Relaxed structures from a DFT study of SiH(NMe2)3 adsorbed on Si0.5Ge0.5(100), with OH on each dimer's Si and H on its Ge, on alternate sides of the row

They can include metastable forms and reference structures, such as a clean host or a free molecule. Learned potentials proposed many of the starting structures, and made any amorphous part.

A slab (C6Ge28H43N3O4Si29), relaxed in r2SCAN+rVV10 with the first 32 atoms held:
113
Lattice="11.0667 0 0 0 11.0667 0 0 0 32" pbc="T T F"
H 3.598 0.842 5.015
H 9.121 0.841 5.006
H 4.704 1.916 5.021
H 10.257 1.954 5.036
H 0.807 3.582 5.037
H 6.372 3.599 5.017
H 1.93 4.685 5.029
H 7.483 4.721 5.046
H 9.133 6.326 5.044
H 3.584 6.371 5
H 4.724 7.489 5.036
H 10.237 7.505 5.044
H 0.831 9.102 5.049
H 6.342 9.119 5.042
H 1.928 10.234 5.017
H 7.467 10.225 5.018
Ge 2.767 0 5.959
Ge 8.3 0 5.959
Si 0 2.767 5.959
Ge 5.533 2.767 5.959
Ge 2.767 5.533 5.959
Si 8.3 5.533 5.959
Si 0 8.3 5.959
Si 5.533 8.3 5.959
Si 1.383 1.383 7.343
Ge 6.917 1.383 7.343
Si 4.15 4.15 7.343
Ge 9.683 4.15 7.343
Si 1.383 6.917 7.343
Si 6.917 6.917 7.343
Ge 4.15 9.683 7.343
Ge 9.683 9.683 7.343
Si 2.717 2.812 8.676
Si 0.046 5.514 8.703
Ge 5.543 5.524 8.724
Ge 2.756 8.273 8.737
Si 8.26 8.302 8.69
Si 5.544 11.052 8.711
Ge 0 0.045 8.763
Ge 8.337 2.741 8.785
Ge 4.114 1.393 9.984
Ge 9.662 6.894 9.996
Si 1.354 4.128 10.14
Si 6.952 4.161 10.074
Si 1.396 9.691 10.052
Si 9.726 1.413 10.228
Ge 4.157 6.903 10.21
Ge 6.908 9.676 10.156
Si 2.762 11.056 11.346
Ge 5.544 2.771 11.369
Si 8.301 5.533 11.392
Ge 11.065 8.308 11.37
Ge 8.344 0.011 11.612
Si 0.025 2.782 11.608
Ge 2.715 5.486 11.614
Si 5.538 8.297 11.601
Si 1.455 1.289 12.823
Si 6.972 6.85 12.825
Si 4.093 9.756 12.791
Ge 6.846 1.436 12.94
Ge 4.215 4.074 12.939
Ge 9.649 4.256 12.946
Si 9.774 9.624 12.875
Ge 1.283 6.964 12.959
Si 5.016 0.413 14.085
Ge 3.3 2.133 14.109
Si 6.016 5.121 14.124
Ge 8.763 7.829 14.086
Ge 2.277 8.885 14.084
Si 0.502 10.588 14.059
Ge 7.731 3.349 14.185
Si 10.502 6.123 14.237
H 8.332 8.233 15.511
H 2.705 8.604 15.535
O 0.115 0.005 15.606
H 2.936 2.409 15.571
H 0.788 2.969 15.64
H 8.079 2.986 15.642
O 5.602 5.667 15.637
O 5.313 11.062 15.67
O 10.718 5.991 15.849
H 5.746 10.215 15.81
H 4.68 5.531 15.89
H 2.856 4.818 16.059
H 10.662 10.438 16.109
H 10.262 3.304 16.331
H 0.213 5.332 16.341
C 0.232 3.05 16.575
H 0.239 2.063 17.044
H 5.14 2.247 16.985
H 2.145 7.055 17.043
N 0.809 4.091 17.425
H 5.247 3.949 17.486
Si 2.525 4.381 17.458
H 2.997 0.972 17.558
C 4.857 2.968 17.764
N 3.416 3.013 17.948
C 2.529 7.05 18.064
H 3.381 7.741 18.11
C 2.855 1.735 18.335
H 10.078 4.63 18.366
N 2.92 5.71 18.45
H 1.788 1.828 18.535
C 0.022 4.307 18.635
H 5.355 2.661 18.692
H 1.739 7.448 18.716
H 11.003 3.393 19.238
H 0.482 5.084 19.246
H 3.338 1.372 19.251
C 3.435 5.615 19.798
H 4.316 6.256 19.922
H 3.723 4.586 20.015
H 2.69 5.93 20.543

A slab (C6Ge28H43N3O4Si29), relaxed in r2SCAN+rVV10 with the first 32 atoms held:
113
Lattice="11.0667 0 0 0 11.0667 0 0 0 32" pbc="T T F"
H 3.598 0.842 5.015
H 9.121 0.841 5.006
H 4.704 1.916 5.021
H 10.257 1.954 5.036
H 0.807 3.582 5.037
H 6.372 3.599 5.017
H 1.93 4.685 5.029
H 7.483 4.721 5.046
H 9.133 6.326 5.044
H 3.584 6.371 5
H 4.724 7.489 5.036
H 10.237 7.505 5.044
H 0.831 9.102 5.049
H 6.342 9.119 5.042
H 1.928 10.234 5.017
H 7.467 10.225 5.018
Ge 2.767 0 5.959
Ge 8.3 0 5.959
Si 0 2.767 5.959
Ge 5.533 2.767 5.959
Ge 2.767 5.533 5.959
Si 8.3 5.533 5.959
Si 0 8.3 5.959
Si 5.533 8.3 5.959
Si 1.383 1.383 7.343
Ge 6.917 1.383 7.343
Si 4.15 4.15 7.343
Ge 9.683 4.15 7.343
Si 1.383 6.917 7.343
Si 6.917 6.917 7.343
Ge 4.15 9.683 7.343
Ge 9.683 9.683 7.343
Si 2.721 2.812 8.672
Si 0.046 5.518 8.704
Ge 5.535 5.53 8.718
Ge 2.755 8.275 8.744
Si 8.259 8.305 8.688
Si 5.548 11.05 8.714
Ge 0.002 0.038 8.761
Ge 8.334 2.737 8.787
Ge 4.115 1.391 9.982
Ge 9.664 6.907 9.995
Si 1.365 4.134 10.131
Si 6.932 4.159 10.058
Si 1.396 9.693 10.065
Si 9.719 1.39 10.224
Ge 4.166 6.915 10.219
Ge 6.909 9.671 10.165
Ge 5.53 2.778 11.371
Si 8.276 5.54 11.355
Ge 11.056 8.32 11.391
Si 2.772 11.059 11.353
Si 0.034 2.765 11.564
Ge 2.724 5.498 11.614
Si 5.546 8.304 11.628
Ge 8.344 11.057 11.637
Si 1.45 1.292 12.809
Ge 9.637 4.234 12.834
Si 6.986 6.84 12.842
Si 4.094 9.769 12.818
Ge 6.833 1.436 12.93
Si 9.768 9.607 12.935
Ge 4.209 4.081 12.951
Ge 1.293 6.974 12.956
Si 5.008 0.434 14.107
Ge 3.26 2.164 14.135
Ge 7.773 3.336 14.145
Si 6.035 5.088 14.121
Ge 8.809 7.755 14.128
Ge 2.278 8.894 14.105
Si 0.499 10.607 14.081
Si 10.543 5.994 14.168
H 8.341 8.136 15.549
H 2.721 8.593 15.547
H 2.824 2.492 15.58
H 8.177 2.966 15.587
O 10.876 5.363 15.631
O 5.531 5.532 15.641
O 5.385 10.949 15.63
O 0.056 11.063 15.621
H 0.616 0.663 16.03
H 5.974 0.442 16.143
H 6.136 6.088 16.141
H 0.073 5.889 16.454
H 0.501 8.252 16.471
H 8.199 5.777 16.768
H 2.408 6.669 16.942
H 0.842 4.022 17.298
H 10.068 8.06 17.383
H 8.948 4.363 17.496
C 0.087 8.006 17.454
C 8.324 5.23 17.718
H 10.908 2.693 17.881
C 1.966 6.562 17.937
N 0.506 6.66 17.855
H 7.338 4.872 18.041
C 0.586 3.445 18.184
H 0.435 8.775 18.156
H 2.258 5.593 18.34
H 7.883 7.848 18.329
H 1.481 2.907 18.522
H 2.384 7.347 18.58
N 8.936 6.051 18.741
Si 10.602 5.905 19.105
N 0.076 4.294 19.244
C 8.112 7.163 19.161
H 7.156 6.807 19.567
H 8.617 7.738 19.939
H 9.927 2.834 20.189
C 10.74 3.538 20.416
H 10.771 6.601 20.411
H 0.517 2.958 20.81
H 10.394 4.208 21.205

A slab (C6Ge28H43N3O4Si29), relaxed in r2SCAN+rVV10 with the first 32 atoms held:
113
Lattice="11.0667 0 0 0 11.0667 0 0 0 32" pbc="T T F"
H 3.598 0.842 5.015
H 9.121 0.841 5.006
H 4.704 1.916 5.021
H 10.257 1.954 5.036
H 0.807 3.582 5.037
H 6.372 3.599 5.017
H 1.93 4.685 5.029
H 7.483 4.721 5.046
H 9.133 6.326 5.044
H 3.584 6.371 5
H 4.724 7.489 5.036
H 10.237 7.505 5.044
H 0.831 9.102 5.049
H 6.342 9.119 5.042
H 1.928 10.234 5.017
H 7.467 10.225 5.018
Ge 2.767 0 5.959
Ge 8.3 0 5.959
Si 0 2.767 5.959
Ge 5.533 2.767 5.959
Ge 2.767 5.533 5.959
Si 8.3 5.533 5.959
Si 0 8.3 5.959
Si 5.533 8.3 5.959
Si 1.383 1.383 7.343
Ge 6.917 1.383 7.343
Si 4.15 4.15 7.343
Ge 9.683 4.15 7.343
Si 1.383 6.917 7.343
Si 6.917 6.917 7.343
Ge 4.15 9.683 7.343
Ge 9.683 9.683 7.343
Si 2.726 2.808 8.675
Si 0.05 5.516 8.703
Ge 5.54 5.525 8.721
Ge 2.755 8.274 8.743
Si 8.255 8.308 8.686
Si 5.546 11.052 8.716
Ge 11.065 0.042 8.758
Ge 8.334 2.737 8.789
Ge 4.119 1.393 9.995
Ge 9.662 6.907 9.983
Si 1.372 4.13 10.131
Si 6.935 4.154 10.07
Si 1.393 9.698 10.053
Si 9.719 1.394 10.228
Ge 4.168 6.909 10.215
Ge 6.907 9.674 10.166
Ge 5.541 2.77 11.396
Si 8.286 5.544 11.354
Ge 11.049 8.327 11.369
Si 2.763 11.055 11.352
Ge 8.338 0 11.639
Si 0.046 2.763 11.569
Ge 2.737 5.486 11.615
Si 5.539 8.303 11.623
Si 1.456 1.288 12.822
Ge 9.649 4.236 12.834
Si 6.986 6.843 12.832
Si 4.083 9.765 12.811
Ge 1.297 6.984 12.92
Si 9.766 9.612 12.918
Ge 6.835 1.422 12.967
Ge 4.219 4.077 12.977
Si 5.012 0.391 14.142
Ge 7.796 3.339 14.141
Si 6.062 5.091 14.127
Si 10.543 6.03 14.129
Ge 8.803 7.77 14.114
Ge 2.266 8.886 14.107
Si 0.486 10.601 14.082
Ge 3.274 2.148 14.151
H 2.668 8.512 15.547
H 2.806 2.5 15.581
H 8.255 3.042 15.58
H 8.374 8.124 15.553
O 5.355 10.795 15.591
O 11.059 11.04 15.61
O 5.634 5.547 15.67
O 10.9 5.498 15.661
H 6.147 6.268 16.047
H 0.601 0.532 16.102
H 0.413 6.064 16.178
H 5.641 0.238 16.415
H 6.086 2.592 16.475
H 2.685 0.219 16.808
H 7.986 0.969 16.859
H 6.351 9.39 17.195
H 4.618 2.411 17.44
C 5.705 2.335 17.468
H 3.436 9.833 17.451
C 2.832 10.697 17.729
N 6.111 0.972 17.826
H 5.351 8.071 17.804
C 7.571 0.843 17.863
C 6.122 8.806 18.084
H 1.851 10.34 18.066
H 6.096 3.082 18.171
H 7.854 10.925 18.23
H 7.021 8.248 18.377
H 8.023 1.602 18.514
H 2.459 2.228 18.451
N 3.488 0.398 18.766
Si 5.159 0.207 19.084
C 2.698 1.51 19.25
N 5.673 9.649 19.175
H 1.747 1.156 19.669
H 3.235 2.046 20.034
H 4.484 8.191 20.155
H 5.375 0.864 20.402
C 5.314 8.884 20.355
H 6.168 8.292 20.705
H 5.01 9.548 21.166

A slab (C6Ge28H43N3O4Si29), relaxed in r2SCAN+rVV10 with the first 32 atoms held:
113
Lattice="11.0667 0 0 0 11.0667 0 0 0 32" pbc="T T F"
H 3.598 0.842 5.015
H 9.121 0.841 5.006
H 4.704 1.916 5.021
H 10.257 1.954 5.036
H 0.807 3.582 5.037
H 6.372 3.599 5.017
H 1.93 4.685 5.029
H 7.483 4.721 5.046
H 9.133 6.326 5.044
H 3.584 6.371 5
H 4.724 7.489 5.036
H 10.237 7.505 5.044
H 0.831 9.102 5.049
H 6.342 9.119 5.042
H 1.928 10.234 5.017
H 7.467 10.225 5.018
Ge 2.767 0 5.959
Ge 8.3 0 5.959
Si 0 2.767 5.959
Ge 5.533 2.767 5.959
Ge 2.767 5.533 5.959
Si 8.3 5.533 5.959
Si 0 8.3 5.959
Si 5.533 8.3 5.959
Si 1.383 1.383 7.343
Ge 6.917 1.383 7.343
Si 4.15 4.15 7.343
Ge 9.683 4.15 7.343
Si 1.383 6.917 7.343
Si 6.917 6.917 7.343
Ge 4.15 9.683 7.343
Ge 9.683 9.683 7.343
Si 2.722 2.813 8.673
Si 0.051 5.514 8.703
Ge 5.533 5.53 8.72
Ge 2.753 8.275 8.744
Si 8.262 8.304 8.686
Si 5.544 11.054 8.715
Ge 0.003 0.036 8.764
Ge 8.334 2.737 8.787
Ge 4.113 1.398 9.988
Ge 9.67 6.904 9.987
Si 1.37 4.133 10.137
Si 6.931 4.158 10.059
Si 1.397 9.689 10.071
Si 9.723 1.395 10.223
Ge 4.158 6.91 10.22
Ge 6.909 9.672 10.155
Si 8.283 5.54 11.345
Si 2.763 0.002 11.357
Ge 5.531 2.783 11.382
Ge 11.062 8.302 11.394
Si 0.038 2.766 11.573
Ge 2.725 5.492 11.633
Si 5.542 8.306 11.611
Ge 8.344 11.059 11.623
Si 1.453 1.301 12.834
Ge 9.638 4.239 12.833
Si 6.987 6.846 12.815
Si 4.095 9.771 12.8
Ge 6.841 1.432 12.928
Si 9.774 9.614 12.91
Ge 4.217 4.082 12.98
Ge 1.289 6.961 12.987
Si 5.016 0.422 14.099
Ge 7.785 3.329 14.141
Si 6.072 5.094 14.112
Ge 8.796 7.779 14.101
Ge 2.284 8.901 14.09
Si 0.503 10.605 14.079
Ge 3.274 2.154 14.155
Si 10.5 6.01 14.186
H 8.334 8.149 15.53
H 2.76 8.626 15.525
O 0.126 0.044 15.619
H 2.859 2.463 15.605
H 8.187 2.99 15.59
O 5.401 10.921 15.618
O 10.689 5.428 15.701
O 5.669 5.576 15.655
H 2.289 4.887 15.946
H 6.248 6.244 16.034
H 2.979 6.519 16.009
H 5.959 0.433 16.145
H 10.857 10.413 16.191
H 0.281 5.812 16.339
C 2.634 5.684 16.617
H 0.487 8.322 16.616
H 3.495 5.298 17.172
H 3.34 10.431 17.252
N 1.554 6.101 17.512
H 4.623 8.297 17.599
H 1.637 10.475 17.723
H 9.485 7.707 17.752
Si 1.19 7.774 17.82
H 0.894 4.148 17.925
C 2.621 10.102 18.013
N 2.612 8.655 18.132
C 3.916 8.099 18.418
C 1.201 5.052 18.462
H 3.853 7.021 18.565
C 9.691 7.7 18.824
H 2.891 10.575 18.967
H 2.049 4.791 19.108
H 0.371 5.375 19.09
N 0.031 7.941 19.066
H 9.361 6.728 19.22
H 4.335 8.541 19.331
H 9.075 8.475 19.297
C 0.388 7.978 20.468
H 1.45 8.203 20.576
H 0.184 7.024 20.977
H 10.886 8.757 20.991

A slab (C6Ge28H43N3O4Si29), relaxed in r2SCAN+rVV10 with the first 32 atoms held:
113
Lattice="11.0667 0 0 0 11.0667 0 0 0 32" pbc="T T F"
H 3.598 0.842 5.015
H 9.121 0.841 5.006
H 4.704 1.916 5.021
H 10.257 1.954 5.036
H 0.807 3.582 5.037
H 6.372 3.599 5.017
H 1.93 4.685 5.029
H 7.483 4.721 5.046
H 9.133 6.326 5.044
H 3.584 6.371 5
H 4.724 7.489 5.036
H 10.237 7.505 5.044
H 0.831 9.102 5.049
H 6.342 9.119 5.042
H 1.928 10.234 5.017
H 7.467 10.225 5.018
Ge 2.767 0 5.959
Ge 8.3 0 5.959
Si 0 2.767 5.959
Ge 5.533 2.767 5.959
Ge 2.767 5.533 5.959
Si 8.3 5.533 5.959
Si 0 8.3 5.959
Si 5.533 8.3 5.959
Si 1.383 1.383 7.343
Ge 6.917 1.383 7.343
Si 4.15 4.15 7.343
Ge 9.683 4.15 7.343
Si 1.383 6.917 7.343
Si 6.917 6.917 7.343
Ge 4.15 9.683 7.343
Ge 9.683 9.683 7.343
Si 2.722 2.806 8.674
Si 0.043 5.519 8.705
Ge 5.541 5.529 8.722
Ge 2.758 8.275 8.74
Si 8.256 8.303 8.691
Si 5.549 11.047 8.715
Ge 0.001 0.043 8.76
Ge 8.333 2.739 8.786
Ge 4.117 1.385 9.985
Ge 9.653 6.901 10
Si 1.363 4.131 10.126
Si 6.939 4.16 10.068
Si 1.402 9.698 10.054
Si 9.712 1.393 10.223
Ge 4.174 6.922 10.216
Ge 6.904 9.667 10.171
Ge 5.533 2.773 11.369
Si 8.274 5.539 11.384
Ge 11.049 8.334 11.365
Si 2.778 11.048 11.359
Si 0.028 2.766 11.564
Ge 2.735 5.494 11.592
Si 5.547 8.301 11.649
Ge 8.337 11.06 11.636
Si 1.447 1.291 12.793
Ge 6.825 1.429 12.939
Ge 4.223 4.095 12.937
Ge 9.637 4.22 12.867
Si 6.98 6.836 12.877
Ge 1.297 6.981 12.902
Si 9.769 9.612 12.921
Si 4.089 9.76 12.85
Si 4.973 0.462 14.114
Ge 3.241 2.194 14.107
Si 10.556 6.03 14.128
Ge 8.82 7.766 14.116
Ge 2.251 8.877 14.11
Si 0.497 10.61 14.069
Ge 7.762 3.323 14.162
Si 6.027 5.081 14.166
O 0.068 0.013 15.608
H 2.812 2.511 15.557
H 8.173 2.935 15.598
H 8.438 8.125 15.557
H 2.628 8.514 15.559
O 5.482 5.436 15.668
O 10.953 5.543 15.669
O 5.286 11.04 15.674
H 0.621 0.695 16
H 0.651 5.976 16.057
H 5.648 0.644 16.26
H 6.047 5.867 16.354
H 6.01 8.411 16.433
H 7.551 10.274 16.501
H 8.105 4.895 17.042
H 9.238 10.246 17.022
H 8.807 6.514 17.165
H 4 9.254 17.332
C 8.202 10.165 17.37
C 8.18 5.787 17.676
Si 6.493 8.041 17.782
N 6.859 6.343 17.947
N 7.971 8.881 18.007
H 8.012 11.006 18.055
H 5.945 4.463 18.19
C 3.979 9.078 18.407
H 8.687 5.485 18.602
H 3.079 8.493 18.645
C 6.033 5.421 18.715
H 5.032 5.83 18.846
N 5.181 8.39 18.826
H 9.918 8.602 18.755
H 3.879 10.052 18.907
C 8.877 8.626 19.105
H 8.657 7.664 19.57
H 6.466 5.223 19.706
H 8.809 9.4 19.882
C 5.282 8.22 20.259
H 6.213 7.714 20.522
H 4.453 7.615 20.653
H 5.264 9.185 20.784
